Computed values

HSE06 predicts that a (100) slab of tetragonal Br₅InNa₄ (space group I4/m) (t_film = 4.8 Å) has an ionization energy of 4.97 eV. HSE06@PBE gives a 2D form of monoclinic ordered Sb₂Se₁.₅Te₁.₅ (space group Cm) (2-layer stack) (remark: doubtful) an ionization energy of 5.17 eV. SCAN+rVV10 predicts that a sheet of GeSSe (space group P21/c) (1 layer) has an ionization energy of 6.31 eV. HSE06 gives a (010) slab of monoclinic lanthanum cobalt manganese oxide (t_film = 10.8 Å) an ionization energy of 6.19 eV. HSEsol gives a (001)-cut slab of SrS (strontium sulphide) (thickness: approx. 15 Å) an ionization energy of 5.25 eV. HSE06 predicts that the (100) surface of Ag3PTe4 (space group Pmn21) (13.0 Å film) has an ionization energy of 4.84 eV. BLYP predicts that a (0001)-cut slab of Ge₃N₄ (germanium(IV) nitride) (approx. thickness 8 Å, Sb instead of the outermost N) has an ionization energy of 4.90 eV. LDA predicts that the (010) surface of BiGaO3 (space group Pmc21) (5.9 Å film) has an ionization energy of 5.73 eV. GAM gives a 2D form of monoclinic Mo₂S₁₀Sn₂W (space group Cm) (2-layer stack) an ionization energy of 5.62 eV. HISS+SOC gives a (100)-cut slab of K₂NaNbSe₄ (roughly 12 angstroms thick, using the ordered phase's crystallographic axes) an ionization energy of 6.41 eV. mTASK predicts that a 2D form of BiSb₂ScSe₆ (remark: doubtful) has an ionization energy of 5.46 eV. LDA predicts that a (010) slab of orthorhombic CaP₄Sr₂ (space group Fdd2) (t_film = 8.6 Å) has an ionization energy of 3.41 eV.